PBEsol gives a hafnium atom occupying a zirconium lattice site in Zr₂AuB₂ in Cmmm, No. 65 (1-in-12 replacement) a density of states within about 0.4 eV of the Fermi level of 0.473 states/eV per atom.

PBEsol gives Mg₃Zr₂TaZn₃Sn₃ in P-1, No. 2 a density of states within about 0.4 eV of the Fermi level of 0.447 states/eV per atom, a shear modulus (Hill average) of 56.87 GPa, a Young's modulus (Hill average) of 141.6 GPa, a highest zone-centre vibration of the computed cell of 309.5 cm⁻¹, an energy of mixing from MgZrZnSn and MgTaZnSn in the Pmmm structure of 1.886 meV/atom and a Poisson's ratio (Hill average) of 0.245.